Computed values

ScBN2 (space group Amm2), in the unit cell of AlBN2
functional: r²SCAN+rVV10
remark: doubtful: so small a gap may close between the k-points
calculated band gap: 0.07 eV

Sr5OSe4 (space group I4/mmm)
functional: MACE-MPA-0 (machine-learned potential)
volume per atom: 29.0 A^3/atom

LiScS2 (space group R-3m)
functional: DFT-PBEsol
total (electronic + ionic) dielectric constant: 19.5

SiC2 (space group P-3m1), (0001) biaxial strain, ε = +0.5%
functional: Tersoff (force field)
energy difference ΔE with respect to the unstrained lattice: 11.99 meV atom⁻¹
⟨σ_∥⟩ (tension positive): 26.75 GPa

CdBr2, sheet, on the lattice of CdCl2
functional: DFT-PBEsol
VBM depth below vacuum: 6.92 eV

BN (space group Fmm2), at 1 gigapascals
functional: rev-vdW-DF2
lattice constant a: 2.511 Å
b-axis length: 6.400 Å
cell parameter along the c axis: 4.340 Å
density ρ: 2.364 g/cm³
mean nearest-neighbour (NN) spacing: 1.448 Å
shortest N–neighbor distance in the first coordination shell: 1.448 Å
observed: BN (c-BN, F-43m) at ambient pressure: density 3.487 g/cm³ (298 K)

Si2GeO6 (space group C222), (001) biaxial strain, ε = -2.4%
functional: PBE+D3(BJ)
calculated direct gap E_g,dir: 4.681 eV

BiSb3Si4O14 (space group R-3m)
functional: MACE-MPA-0+D3(BJ) (machine-learned potential)
elastic modulus C44: 82.41 GPa
Poisson's ratio (Voigt–Reuss–Hill average): 0.338
polycrystalline longitudinal sound velocity: 7.342 km s⁻¹
polycrystalline transverse sound velocity: 3.633 km s⁻¹
Debye temperature (elastic): 550.4 K

TiBiSc2O6 (space group R32), at 4 gigapascals
functional: DFT-PBE
highest spin magnetic moment among all atomic sites: 0.278 μB

ordered Si0.5Sn0.5 (space group P63mc)
functional: DFT-PBEsol
volume per atom: 26.9 A^3/atom

Y2ScAlO6 (space group P-6m2)
functional: DFT-PBEsol
average electron effective mass: 0.88 mₑ

Ga4NAs3 (space group I-42m)
functional: GFN1-xTB (tight binding)
volume per atom: 20.6 A^3/atom

NbReB (space group Fmmm), +3% uniaxial strain along [001]
functional: DFT-PBEsol
volume per atom: 12.4 A^3/atom

TiRuO4 (space group P-421m), +1% uniaxial strain along [001]
functional: SevenNet-0 (machine-learned potential)
lowest zone-centre optic mode frequency (negative when imaginary): 102.6 cm-1

Heusler Ni2MnGe, at 3 gigapascals
functional: rev-vdW-DF2
DOS near E_F (about ±0.2 eV): 0.685 states/eV per atom
Fermi velocity averaged over the Fermi surface: 3.926 10⁵ m/s
near-E_F spin polarization: -26.07 %
highest spin magnetic moment among all atomic sites: 3.283 μB

Ta2Co (space group I4/mcm)
functional: DFT (LDA)
remark: doubtful: it includes the strain energy of another functional's geometry
ΔH_f: -0.24 eV atom⁻¹